DFT results

We ran r2SCAN on PbHg4Se5(100) in Imm2 (film thickness 4.4 Å) and found that its surface energy per unit area is 0.2 J m⁻².
When MgLuAlO4(11-20) in R3m (film thickness 6.7 Å) is calculated with PBEsol, the surface energy per unit area is 1.2 J m⁻².
When TaPd(100) in P4/nmm (film thickness 9.8 Å) is calculated with HSE06 (remark: doubtful: it includes the strain energy of another functional's geometry), the surface energy per unit area is 2.8 J m⁻².
We ran PBEsol on Zn2STe(11-20) in R3m (film thickness 4.0 Å) and found that its surface energy per unit area is 0.3 J m⁻².